DFT results

- Zn_Si near the a-SiO2/a-InGaZnO4 interface, 2.1 Å into the amorphous SiO2 from interface 2, at a site bonded to 4 O: TASK (remark: one site in one model; a metastable level in HSE06; includes a wider rearrangement of the stack; involves a charge at which the stack's own anions bond to each other; not converged with the cell's size; the same calculation in HSE06 missed its lab check) (0/-1) charge transition level above the a-InGaZnO4 VBM 0.50 eV